Simulation summary

With RPBE//rev-vdW-DF2, we obtain for the reaction 2 MoOCl3(g) + Si2H6(g) → Mo(s) + MoO2Cl2(g) + 2 SiCl2(g) + 3 H2(g) (remark: this method missed its lab check, putting depositions too far uphill) a ΔE_el for the reaction of 0.26 eV, a reaction Gibbs energy at 200 °C with all gaseous species at partial pressures of 1 bar of -1.41 eV, a reaction Gibbs energy at 300 °C with all gaseous species at partial pressures of 1 bar of -1.72 eV and a reaction Gibbs energy at 400 °C with all gaseous species at partial pressures of 1 bar of -2.03 eV.
With rev-vdW-DF2, we obtain for Ru(s) formation from RuO₄(g) and 4 CH₃CH₂OH(g) with 4 CH₃CHO(g) and 4 H₂O(g) as by-products (remark: this method missed its lab check, putting depositions too far uphill) a ΔE_el for the reaction of -2.88 eV, a reaction Gibbs energy at 200 °C with all gaseous species at partial pressures of 1 bar of -5.55 eV, a reaction Gibbs energy at 300 °C with all gaseous species at partial pressures of 1 bar of -6.04 eV and a reaction Gibbs energy at 400 °C with all gaseous species at partial pressures of 1 bar of -6.53 eV.